At the DFT-PBEsol level, the band of the Si-Si stretch of SiH3 bonded to Si (mixed with the motion of the slab's own bonds; one mode per cell) at the reacting site after the step SiH4(g) → SiH3* + H* (at two bonded surface atoms (bare Si and bare Si)) on otherwise H-terminated Si(110) (1.3 nm² supercell) (remark: the product may have lower forms) shows an average length of the bonds undergoing the stretching vibration of 2.353 Å.

At the rev-vdW-DF2 level, the band of the C-C stretch of CH bonded to two C and Hf (mixed with the skeletal bend at Hf bonded to five C and three N; the lower in wavenumber of 2 such; one mode per cell) at the reacting site after the step N-H* + HfCp(NMe2)3 → N-Hf(C5H5)(NMe2)2* + HNMe2 on β-Si3N4(0001) with NH2 and NH coverages of 6.0 and 6.0 nm⁻² (1.5 nm² supercell) (remark: the product may have lower forms) shows an average length of the bonds undergoing the stretching vibration of 1.420 Å.

According to rev-vdW-DF2, the band of the O-H stretch of OH bonded to Si (3 modes per cell) at the reacting site before the step O-H* + SiMe3Cl → O-SiMe2Cl* + CH4 on low-cristobalite SiO2(101) (single-silanol coverage: 4.9 nm⁻²) (1.6 nm² supercell) has an average length of the bonds undergoing the stretching vibration of 0.976 Å.